| crystal | symmetry | system | method | remark | result | expt. |
|---|---|---|---|---|---|---|
| rhombohedral Cu$_{3}$InO$_{2}$ | #166 | (0001) surface plane, 13.1 Å slab | WC | - | calculated band gap 0.43 eV | - |
| WMoSe4 | Pmmn | sheet, 2 layers | rev-vdW-DF2 | - | electron affinity χ 4.10 eV | - |
| Sn2Ge4SeSTe4 | Pm | - | PW91 | doubtful: it includes the strain energy of another functional's geometry | ΔH$_{mix}$ relative to SnGe$_{2}$SeTe$_{2}$ (P3m1) and SnGe$_{2}$STe$_{2}$ (P3m1) 0.291 meV/atom | - |
| triclinic ordered Hf$_{0.5}$Zr$_{0.5}$WN$_{2}$O$_{2}$ | #1 | - | DFT-PBEsol | - | ΔH$_{mix}$ relative to HfWN$_{2}$O$_{2}$ (Pc) and ZrWN$_{2}$O$_{2}$ (Pc) 0.136 meV/atom | - |
| monoclinic FePSbSc$_{3}$Y$_{3}$ | #6 | - | PET-OMat-S (machine-learned potential) | - | atomic volume 22.8 Å3/atom | - |
| GaAl2Sb3 | P3m1 | (11-20) surface, 6.5 Å film | DFT-PBEsol | - | ⟨d$_{NN}$⟩ 2.654 Å; extent of the slab's atomic coordinates along the surface normal 4.883 Å; minimum nearest-neighbour distance 2.634 Å | - |
| Ca2PdCd | Amm2 | - | PET-OMat-S (machine-learned potential) | - | G$_{VRH}$ 15.75 GPa; Hill Young's modulus E$_{H}$ 41.19 GPa; Poisson's ratio (Hill) 0.308; v$_{L}$ (polycrystal) 3.514 km/s; S-wave velocity of the polycrystalline material 1.852 km/s; elastic Debye temperature θ$_{D}$ 205.4 K | - |
| Ge2Sb2Te5 | Cm | neutral Te vacancy (site 3 of 5), 36-atom cell, from the pure elements | DFT-PBE | doubtful | defect formation energy 1.21 eV | - |
| SrAlSnH | P3m1 | P substituting for Sn, 1 in 9 | DFT-r2SCAN | - | calculated width of the largest electronic gap close to E$_{F}$ 0.850 eV; calculated HOMO-LUMO gap 0.000 eV | - |
| Cu$_{3}$Sb (tricopper antimonide) | - | thin (100)-oriented layer, approximately 9 Å thick, with Ag on the outermost Cu sites | DFT-r2SCAN | - | work function φ 4.37 eV | - |
| cubic BiCoZr | #216 | (110) surface plane, 11.0 Å slab | DFT-PBE | doubtful: the gap is so narrow that the bands may be crossed or inverted | calculated band gap 0.14 eV | - |
| cubic AlN (aluminum nitride) | #216 | (110) surface plane, 6.2 Å slab | DFT-PBE | - | ionization energy 5.68 eV | AlN (P63mc): ionisation energy = 9.5 eV (air-exposed epitaxial film, unchanged after sputter and anneal, synchrotron ARUPS) |
| hexagonal B$_{3}$Re$_{7}$ | #186 | neutral Re-site vacancy (VRe) (site 1 of 3), 40-atom supercell | DFT-r2SCAN | - | mean outward displacement of first-shell atoms from the defect site -0.143 Å; maximum displacement of a host atom from its unrelaxed position 0.143 Å | - |
| rhombohedral CoNiSi$_{3}$V | #160 | (11-20) surface plane, 3.8 Å slab | DFT-PBE | doubtful: it includes the strain energy of another functional's geometry | E$_{surf}$ 1.98 J/m² | - |
| hexagonal cadmium selenide | - | (11-20) surface plane, 6.4 Å slab | HSE06@PBE | - | calculated band gap 2.57 eV | bulk CdSe (P63mc): band gap = 1.74 eV (300 K) |
| trigonal ordered Mg$_{0.5}$Zn$_{0.5}$O | #156 | (11-20) surface plane, 9.8 Å slab | DFT (LDA) | - | electron affinity χ 4.03 eV | - |
| Au3Cu | Pm-3m | (111) surface, 11.5 Å film | DFT-PBE | doubtful: it includes the strain energy of another functional's geometry | E$_{surf}$ 0.80 J/m² | - |
| Ga2SeS | R3m | sheet, 3 layers | HSE06@PBE | - | calculated minimum direct energy gap 2.120 eV | - |
| VSe$_{2}$ (vanadium diselenide) | - | Ti on the vanadium site (Ti$_\text{V}$) in a sheet, +1.6% in-plane biaxial strain, 1 in 12 substituted | DFT-PBEsol | not the ground state | substitution energy -1.23 eV | - |
| CuAu-I Ga$_{0.5}$Al$_{0.5}$As | - | In on the Ga site (InGa), 1-in-8 replacement | DFT-PBE | - | calculated width of the largest electronic gap close to E$_{F}$ 1.068 eV; calculated HOMO-LUMO gap 1.068 eV | - |
| tetragonal AsCuSiZr | #129 | Sn on the As site (SnAs), 1-in-8 replacement | DFT-PBE | doubtful: it includes the strain energy of another functional's geometry | substitution energy 1.42 eV | - |
| trigonal AgCr$_{2}$O$_{8}$Rb$_{3}$ | #164 | - | PBE+U | doubtful | harmonic mean of the directional hole effective masses 6.347 m_0 | - |
| Cu (copper) | - | thin (001)-oriented layer, around 11 Å in thickness | PW91 | - | electronic density of states near the Fermi level (within about 0.2 eV) 0.336 states/eV per atom | - |
| rhombohedral ordered GeSe$_{0.75}$S$_{0.25}$ | #160 | - | rVV10 | - | atomic volume 24.1 Å3/atom | - |